DFT results

* elementary step CCN* → CN* + C* on NiSi2(111) with Si termination: rev-vdW-DF2 (remark: this method missed its lab check) transition-state energy relative to the adsorbed reactant 2.02 eV
* CH3CH(CH3)OH* → CH3C(CH3)OH* + H* on Co(0001): optB88-vdW//rev-vdW-DF2 (remark: the same calculation in rev-vdW-DF2 missed its lab check) transition-state energy relative to the adsorbed reactant 1.07 eV, ETS − E(gas-phase reactant) 0.29 eV
* amorphous indium-gallium oxide (3:1 In:Ga), Ga atom (bonded to 4 O at 1.84 to 1.93 Å), no defects, quench #4: LAK on r²SCAN geometries (remark: such values missed their lab check; a learned potential made the glass; the sign means little, as η is near 1) ⁷¹Ga quadrupole coupling C_Q (eQV_zz/h) 13.6 MHz
* single-layer MoS2 after substitution of 0.7 S/nm² by O, reaction S(surface) + 1/2 O2(g) → O(surface) + 1/2 S2(g), 1.40 nm^2 surface supercell: HSE06//r²SCAN+rVV10 (remark: not checked against measurements) average ΔE of reaction over the coverage range from zero to the present coverage -0.28 eV